{"compound": "Ba₂IrO₆ (barium iridium oxide)", "space_group": "Fm3̄m, #225", "method": "r²SCAN", "DOS within ~0.2 eV of EF [states/eV per atom]": 0.625}
{"compound": "intermetallic Pd₂CuIn₄", "space_group": "R3̄m, #166", "method": "HSEsol", "DOS within ~0.2 eV of EF [states/eV per atom]": 0.359}
{"compound": "Sc6Cu5Zn", "space_group": "Cmmm", "system": "(010) surface, 13.7 Å film", "method": "r2SCAN+D3(BJ)", "DOS within ~0.2 eV of EF [states/eV per atom]": 0.786}
{"compound": "KPtF6", "space_group": "R-3", "system": "(11-20) surface, 7.4 Å film", "method": "LDA", "DOS within ~0.2 eV of EF [states/eV per atom]": 1.438}
{"compound": "intermetallic CeAgPb", "space_group": "P6₃mc, #186", "method": "GGA-PBEsol", "DOS within ~0.2 eV of EF [states/eV per atom]": 2.477, "spin polarization ratio near the Fermi energy [%]": 94.61, "maximum spin magnetic moment on a single atom [μB]": 0.893}
{"compound": "HfTi2Al2", "system": "(100) film, about 7 Å thick (on the ordered crystal's own axes), with In for the outermost Al", "method": "HSE12s", "DOS within ~0.2 eV of EF [states/eV per atom]": 0.693}
{"compound": "AuIn₂Sn₂Sb (gold indium tin antimonide)", "space_group": "R3̄m, #166", "method": "HSEsol", "DOS within ~0.2 eV of EF [states/eV per atom]": 0.356}
{"compound": "intermetallic TiPt₅", "space_group": "Cmmm, #65", "method": "AM05", "DOS within ~0.2 eV of EF [states/eV per atom]": 0.816}